Calculated properties

| compound | symmetry | theory | near-Fermi-level density of states (DOS, window half-width ≈ 0.4 eV) [states/eV per atom] |
|---|---|---|---|
| Al<sub>5</sub>GaSrBa<sub>4</sub> | P-6m2, No. 187 | LDA | 0.698 |